Simulation summary

ZrTaC (space group P3m1, trigonal)
functional: DFT-r2SCAN
calculated bandgap energy: 0.00 eV

Sc3Mg12Zr (space group P4/mmm, tetragonal)
functional: DFT-r2SCAN
real part of the relative permittivity at 633 nm: -4.3
imaginary part of the dielectric constant at a wavelength of 633 nm: 17

Mg14SnBi (space group Amm2, orthorhombic)
functional: DFT-r2SCAN
6p orbital population per Bi atom (occupied states): 4.3
Bi 6p-band center vs. EF (occupied states): -3.43 eV

CrRh4Zn3 (space group P4/mmm, tetragonal)
functional: r2SCAN + spin-orbit coupling
anisotropy constant K: -0.14 MJ/m³
magnetocrystalline anisotropy energy: -0.090 meV per magnetic atom